Task: estimate the SG4 result for a neutral Pt interstitial in Pt2PdF9 in P321 (36-atom cell, from the pure elements) (remark: doubtful: it includes the strain energy of another functional's geometry).
Answer: E_f 2.24 eV

Q: What does hybrid DFT (HSE06) give for an ordered Hg0.25Zn0.75Te(010) slab in No. 8 (slab thickness = 8.7 Å)?
A: The E_surf is 0.21 J/m².